formula	system	method	d(C–H) at the transition state for the bond being cleaved [Å]	rigid-slab imaginary frequency at the first-order saddle point, given as a positive number [cm⁻¹]	Q_ads^TS (Bader, net) [e]	change in forward activation energy on including zero-point energy [eV]
reaction dmpd* → CH3C(CH)CHC(CH2)CH3* + H* on Ru(10-15)	dmpd: 2,4-dimethylpentadienyl	rev-vdW-DF2	1.75	832	-0.57	-0.16